DFT results

rev-vdW-DF2 predicts that Mo2STe3 (P3m1) (P3m1 order with 18% unlike pairs) has a configurational energy relative to the ordered P3m1 structure containing 22% unlike pairs of -0.481 meV/atom. r2SCAN+D3(BJ) predicts that W2SSe2Te (P3m1) (P3m1 site ordering, fraction of unlike pairs = 9%) (remark: doubtful: a label or description may not fit the structure that was computed) has a configurational energy relative to the ordered P3m1 structure containing 22% unlike pairs of -4.350 meV/atom. revPBE+D3(BJ) predicts that Al3InN2As2 (P3m1) (P3m1 site ordering, fraction of unlike pairs = 33%) (remark: doubtful: it includes the strain energy of another functional's geometry) has a configurational energy relative to the ordered P3m1 structure containing 22% unlike pairs of 0.020 meV/atom.